First-principles data

rev-vdW-DF2//r2SCAN+rVV10 predicts that CF2 adsorbate on α-quartz SiO2(10-10), vicinal silanol density 7.6 nm⁻² (coverage 0.76 per nm², intact) (remark: the same calculation in r2SCAN+rVV10 missed its lab check; at best metastable, as a reacted form is lower in r2SCAN+rVV10) has an adsorption energy (negative if bound) of -0.41 eV.

DFT (r2SCAN) gives an O vacancy near the interface of HfO2/SiO2 on Si(110) (0.1 Å into the amorphous HfO2 from interface 2, the first interface of SiO2 with HfO2, total charge +1, reaction: H in the O vacancy → the vacancy + H on a nearby anion) (remark: one path at one site in one model; an end point may not be fully relaxed; the path dips below its end; not checked against measurements) an energy of the transition state relative to the final state of 1.05 eV and a ΔE_rxn of 2.43 eV.

DFT (r2SCAN) predicts that Zn solute at the Σ9 (114)[1-10] STGB in fcc Rh (substituting for Rh, 3.26 solute atoms per nm²) has a nearest-neighbor Zn-Zn distance (shortest) of 2.69 Å, a smallest distance between an zinc atom and any rhodium atom of 2.73 Å, a Bader-analysis charge state of the zinc solute (negative = electrons gained) of 0.48 e and a segregation-induced normal expansion of the grain boundary, relative to the undecorated boundary of 0.04 Å.

DD-r2SCAN gives the H(i)-Ge(Si) complex in β-silicon nitride (P6_3/m, hexagonal) (net spin 1 μB at charge -2 and 0 μB at charge -3, in a metastable form at charge -2) (remark: it has rearranged away from the named sites; one charge is never the lowest (negative U); the pair isn't bound at some charges; such barriers missed their lab check, and real ones can be far lower) an E_b,n (classical, CC diagram, q = -2 before capture) of 0.00 eV, an activation barrier for capture of an electron at charge -2, Marcus model of 0.01 eV and a Marcus-theory energy barrier to hole capture, initial charge -3 of 2.18 eV.